Simulation summary

crystal  system  functional  remark  result
one chlorine atom introduced into the amorphous Ti$_{37}$Al$_{27}$C$_{36}$ structure  in one cell, at the most stable site, with nearby atoms Al 2.34, Ti 2.58, Al 2.62, Al 2.69 Å away  r²SCAN  a most stable site has a host atom moved to another place, and a lower one may have been missed; a learned potential made the glass  frequency of the lowest of three localized Cl vibrations with the host held fixed 174 cm-1; rigid-host ν$_{vib}$(Cl) for the middle of the three modes 212 cm-1; ω$_{max}$ of the three Cl vibrational modes in the frozen-host approximation 223 cm-1
oxygen vacancy in low-density amorphous InGaZnO$_4$ (4.75 g/cm³)  -  HSE  a learned potential made the glass; probably too shallow; leaves out levels buried in the valence band  site-to-site spread (SD) of the occupied defect Kohn-Sham eigenvalue, charge state 0 0.42 eV
electron-induced dipolar dissociation of gaseous IrO$_2$F$_2$ into O⁻ and IrOF$_2$⁺  -  CCSD(T)//ωB97X-D3(BJ)  not checked against measurements; some of this molecule's thresholds have a large triples correction  thermodynamic energy threshold E$_{thr}$ at 0 K 12.16 eV
SiH$_3$ overlayer on Cu(111)  0.9 nm² cell  optB88-vdW//rev-vdW-DF2  -  average formation energy per adsorbate with respect to SiH$_4$ and H$_2$ gases, 1.1 adsorbates/nm² -0.46 eV; average formation energy per adsorbate with respect to SiH$_4$ and H$_2$ gases, 2.2 adsorbates/nm² -0.48 eV; average formation energy per adsorbate with respect to SiH$_4$ and H$_2$ gases, 3.3 adsorbates/nm² -0.52 eV; average formation energy per adsorbate with respect to SiH$_4$ and H$_2$ gases, 4.4 adsorbates/nm² -0.54 eV; average formation energy per adsorbate with respect to SiH$_4$ and H$_2$ gases, 5.5 adsorbates/nm² -0.48 eV; average formation energy per adsorbate with respect to SiH$_4$ and H$_2$ gases, 6.7 adsorbates/nm² -0.33 eV